First-principles data

compound & symmetry & case & method & result \\
\hline
HfZr & P-6m2 & - & the Boltzmann equation for a metal (r2SCAN, scaled by Ziman's formula, with PBEsol's spin-orbit correction) & phonon-limited resistivity at 77 K by Ziman's formula in r2SCAN, with any correction for spin-orbit coupling 7.54 μΩ cm \\
HgSbP & C2, No. 5 & - & r2SCAN+rVV10 & net magnetic moment 0.00 μB/atom \\
In₅SnSb₃Te & P1, No. 1 & - & HSEsol & formation energy -0.19 eV/atom \\
BiTiNbO6 & Pna21 & - & r²SCAN & net magnetic moment 0.00 μB/atom \\
indium aluminum fluoride InAl₂F₉ & P3̄c1, No. 165 & (011̄2) face & r²SCAN & surface energy 0.94 J/m2 \\
Pd₄As₃Se₅ & R3, No. 146 & - & r2SCAN+rVV10 & shear modulus 36 GPa; Young's modulus 97 GPa \\
nickel platinum germanide Ni₇PtGe₈ & P1̄, No. 2 & - & r²SCAN & bulk modulus 150 GPa \\
CdSiAsP & Cc, No. 9 & - & r2SCAN+rVV10 & shear modulus 38 GPa; Young's modulus 98 GPa \\
barium mercury oxide BaHgO₂ & R3̄m, No. 166 & temperature: 300, bands: hse06, carriers: electrons, doping: 19 & strained cells' levels (r2SCAN, without spin-orbit coupling) & electrons' deformation potential 1.9 eV \\
Ni5(SO3)4Br2 & P-1 & - & r2SCAN+U & shear modulus 34 GPa; Young's modulus 88 GPa \\
BiGa2S4 & P4/nnc & - & derived from AMSET without the carriers' screening of phonons (r2SCAN's bands fitted to HSE06's, with spin-orbit coupling), and from the phonons' Boltzmann equation (r2SCAN+rVV10) & peak figure of merit with electrons at 600 K for the lattice scaled from 300 K 0.0307 \\
lithium tantalum oxide Li₂Ta₄O₁₁ & R3̄c, No. 167 & - & DD-r2SCANH with spin-orbit coupling & excess of the least direct gap over the band gap by DD-r2SCANH 0.24 eV \\